Task: estimate the DFT (PBEsol) result for K2CoSe2 (space group Ibam, No. 72) (remark: not the ground state).
Answer: ρ_calc 3.582 g cm⁻³, average nearest-neighbor distance 2.731 angstrom, lattice constant a 6.892 angstrom, b lattice parameter 13.04 angstrom, length of lattice vector c 6.088 angstrom and average distance from the K site to its 10 nearest neighbors 3.449 angstrom

Task: estimate the WC result for Ti2Ge (space group Fd-3m).
Answer: density of states within about 0.4 eV of the Fermi energy 0.969 states/eV per atom